{"formula": "BaZnO2", "sg": "P3121", "xc": "r2SCAN", "hole effective mass in the heaviest direction [m₀]": 4.41, "separation ΔE between the top valence band and the next lower band at the hole band edge [eV]": 0.08, "closest approach in energy of the next band to the lowest conduction band in the vicinity of the CBM [eV]": 1.45, "closest approach in energy of the top valence band to the next lower band around the VBM [eV]": 0.00}
{"formula": "CaPd2As2", "sg": "I4/mmm", "xc": "r2SCAN, for the best-conducting or the mean polarisation", "lowest plasmon energy ħω_p (highest-conductivity or averaged polarization) [eV]": 13.97}